1. ordered Mg0.5Cd0.5SiAs2 in I-4, gap: own: Meep, on r²SCAN with the gap of VASP's r²SCAN mask's best-focus shift between two pitches 9.2 nm, photomask dense-line image contrast 93.0 %
2. La6Rh3Pd(10-1) surface in P21/m: r2SCAN surface formation energy 0.65 J/m2
3. orthorhombic CrVO4 in Cmcm, temperature: 300: Boltzmann equation in r²SCAN (remark: without scattering by spins) Tr(κ_L)/3 at 300 K from DFT (r2SCAN) and the Boltzmann transport equation 27.62 W/m-K, lattice thermal conductivity along the least conductive direction at 300 K (r2SCAN) 26.09 W/m-K, r2SCAN anisotropy ratio (max/min) of the lattice thermal conductivity κ_L at 300 K 1.1
4. SrCaPb in Pnma: r2SCAN E_f -0.76 eV/atom
5. Ti4Ta2C5 in C2/m: r2SCAN crystallographic density D_x 8.09 g/cm^3, E_compound − E_competing phases -24 meV per atom, cohesive energy 7.55 eV/atom, electronic DOS g(E_F) 0.32 per eV per atom
6. CaMg2Sb2 in P-3m1: MPB, on r²SCAN with the gap of HSE06 minimum pitch between two waveguides at 1550 nm 1167 nm
7. BeAl2SiN4 in I-42m, temperature: 300: HSE06 c-axis lattice thermal conductivity at 300 K from the Boltzmann transport equation with HSE06 126.75 W/m-K
8. LiCa3Sb in Cmcm: r2SCAN atomic volume 30.3 A^3/atom
9. Sr3As4 in Fdd2, start: r²SCAN: GW (G0W0@r²SCAN) calculated band gap 1.39 eV
10. Y2SnTe4 in C2/m: r²SCAN+rVV10 bulk elastic modulus 35 GPa
11. Nd5Pb2Sn2 in Cmce: r2SCAN atomic volume 31.9 A^3/atom
12. Li7In2 in P-3m1: r2SCAN ħω_p (r²SCAN) 5.65 eV, r2SCAN square-wire resistivity ρ (w = 8 nm, T = 300 K) 31.5 μΩ·cm, resistivity due to phonon scattering at 77 K, calculated with Ziman's formula 3.64 μΩ·cm, electron transport lifetime τ_tr at 300 K (Drude model, r2SCAN) 7.1 fs, temperature coefficient of the phonon-limited resistivity at 300 K in r2SCAN 0.370 % per K, maximum-to-minimum directional resistivity ratio from the r²SCAN functional 1.34